We ran r2SCAN+rVV10 on W-site Sb (Sb_W) in WMoSe2Te2 [P-3m1] (substitution level 1/6) and found that its lattice constant a is 3.478 Å, its lattice constant c is 27.12 Å, its mean distance from the doped site to its 6 nearest neighbours is 2.765 Å and its change in volume per atom is 2.773 %. When Cd-site Tl (Tl_Cd) (next to 1 Se and 3 Te) in CdHgSeTe [P2] (substitution level 1/6) is calculated with DFT-r2SCAN, the lattice constant a is 7.731 Å, the lattice constant b is 4.359 Å, the lattice constant c is 10.24 Å, the mean distance from the doped site to its 4 nearest neighbours is 3.152 Å and the change in volume per atom is 0.584 %.